At the PBEsol level, orthorhombic ordered Mg₀.₄Zn₀.₆O [Imm2] shows a bulk elastic modulus of 134 GPa.
At the PET-MAD-S 1.6 (machine-learned potential) level, cubic Ag₃SO₄F [P4̄3m] shows a mean atomic volume of 14 Å³/atom.